Computed values

DFT-PBEsol gives a thin film exposing the (001) face of Cd1 O1 (t ≈ 7 Å, outermost Cd atoms replaced with Cu) a net magnetic moment μ of 0.22 Bohr magnetons per atom. PBE+U gives the (001) surface of VF2 in P42/mnm (4.9 Å film) a net magnetic moment μ of 1.00 Bohr magnetons per atom.